PBEsol predicts that FePtPdNi (Pmmm) has an average Fermi velocity of 3.264 10⁵ m/s, a spin polarization near the Fermi level of -54.04 % and a highest spin moment of any atom of 3.198 μB.

PBEsol gives NaSb (P63/mmc) (remark: doubtful) an average Fermi velocity of 3.684 10⁵ m/s.

PBEsol predicts that AlGa (P4/mmm, tetragonal) (at 8 GPa) has an average Fermi velocity of 15.14 10⁵ m/s.

LDA (VWN) predicts that FeCoPdNi (Pmmm) (remark: doubtful) has an average Fermi velocity of 3.449 10⁵ m/s.

r2SCAN gives N2NbTi (P4/mmm, tetragonal) (remark: doubtful) an average Fermi velocity of 7.648 10⁵ m/s.

PBE gives BiNi2Sn (P-6m2, hexagonal) (remark: doubtful) an average Fermi velocity of 6.141 10⁵ m/s.

PBEsol predicts that In3La (Pm-3m, cubic) (remark: doubtful) has an average Fermi velocity of 5.814 10⁵ m/s.

r2SCAN predicts that NiSc (Pm-3m, cubic) (+3% biaxial strain in the (001) plane) has an average Fermi velocity of 6.072 10⁵ m/s, a strain energy Es of 12.97 meV/atom and a mean in-plane stress σ∥ (positive = tensile) of 4.636 GPa.

PW91 gives O3-lithium nickel oxide an average Fermi velocity of 1.609 10⁵ m/s, a spin polarization near the Fermi level of 100 % and a highest spin moment of any atom of 0.787 μB.

revTPSS predicts that NbP2V (Imm2, orthorhombic) has an average Fermi velocity of 2.548 10⁵ m/s.

r2SCAN predicts that tungsten disilicide (Fm-3m, cubic) (remark: doubtful) has an average Fermi velocity of 4.996 10⁵ m/s.

RPBE+D3 predicts that hcp magnesium (P6_3/mmc, hexagonal) (remark: doubtful) has an average Fermi velocity of 9.122 10⁵ m/s.